| crystal | symmetry | method | remark | calculated band-gap energy [eV] |
|---|---|---|---|---|
| ordered MgTe0.5Se0.5 | P-4m2 | DFT-HSE06 | - | 2.82 |
| scheelite-type KReO4 | - | DD-RSH-CAM with spin-orbit coupling | - | 7.95 |
| KPO2F2 | Pnma | DFT-HSE06 | - | 7.38 |
| Mg2HgZnSe4 | I-42m | DFT-HSE06 | - | 2.14 |
| Mg8ZnN6 | P6_3/mcm | DFT-HSE06 | - | 2.18 |
| orthorhombic La2CoO4 | Cmce | DFT-HSE06 | - | 3.07 |
| CuSiAsS | R3m | DFT-HSE06 | - | 1.03 |
| SiS | Cmc2_1 | DFT-HSE06 | - | 0.78 |
| Li6WN4 | P4_2/nmc | HSE06+D3 | - | 4.49 |
| Na2Gd2Ti3O10 | I4/mmm | DFT-HSE06 | - | 3.67 |
| MnFe4B2P | I4/mcm | DFT-r2SCAN | - | 0.00 |
| KHoO2 | R-3m | DFT-HSE06 | 4f levels left out | 5.58 |